First-principles data

When Zn$_2$SnSiN$_4$ (I-4) (+2% biaxial strain in the (001) plane, other dimensions held) is calculated with r²SCAN+D3(BJ), the calculated E$_g$^dir is 1.853 eV.
We ran HSE06+D3 on Zr3S2Se4 (R3) (+2% uniaxial strain along [0001], other dimensions held) and found that its calculated E$_g$^dir is 1.894 eV, its energy difference ΔE with respect to the unstrained lattice is 0.470 meV/atom and its uniaxial stress σ (positive in tension) is 0.381 GPa.
We ran M06-SX on YSc$_2$AlN$_4$ (R-3m) (+1.6% biaxial strain in the (10-10) plane, other dimensions held) and found that its calculated E$_g$^dir is 2.657 eV.
We ran DD-r²SCANH on InAlN$_2$ (Pmn2$_1$) (+1.6% uniaxial strain along [010], other dimensions held) and found that its calculated E$_g$^dir is 2.397 eV. In experiments on Al0.5In0.5N (alloy, wurtzite, P63mc), the optical gap is 2.56 eV (film, sputtered on sapphire, degenerate n-type 10^20-10^21 cm-3, Burstein-Moss shifted).
When Ga3AlAs2Sb2 (R3m) (-1% uniaxial strain along [1-100]) is calculated with HSE06, the calculated E$_g$^dir is 0.209 eV.
When CsInRuH$_6$ (P312) is calculated with TASK, the calculated E$_g$^dir is 3.033 eV.
When Fr2KYBr6 (Fm-3m) is calculated with LDA+SOC, the calculated E$_g$^dir is 3.928 eV.
We ran HSE12s+SOC on In$_3$Al$_4$Sb$_7$ (R3m) and found that its calculated E$_g$^dir is 0.985 eV.
We ran HISS on YAl$_3$O$_6$ (R3) (+2.25% uniaxial strain along [0001], other dimensions held) and found that its calculated E$_g$^dir is 8.206 eV, its energy difference ΔE with respect to the unstrained lattice is 4.931 meV/atom and its uniaxial stress σ (positive in tension) is 7.383 GPa.
We ran PBEsol on InAl$_2$As$_3$ (Imm2) and found that its calculated E$_g$^dir is 1.031 eV.
When CuAg3Si2Se6 (P1) (at 1 GPa) is calculated with LDA, the calculated E$_g$^dir is 0.618 eV.
When argyrodite Li$_6$PO$_5$Cl is calculated with BLYP, the calculated E$_g$^dir is 5.763 eV.
We ran r²SCANh on Mg$_2$STe (R3m) and found that its calculated E$_g$^dir is 2.566 eV.
When α-beryllium sulfate (at 1.5 GPa) is calculated with GW (G₀W₀@PBEsol), the calculated E$_g$^dir is 10.73 eV.
We ran M08-HX on BiGaSb$_2$S$_6$ (R3m) (on the lattice of BiInSb2S6) and found that its calculated E$_g$^dir is 3.161 eV.
When AlScIn$_2$N$_4$ (Cmmm) is calculated with HSE06, the calculated E$_g$^dir is 2.223 eV.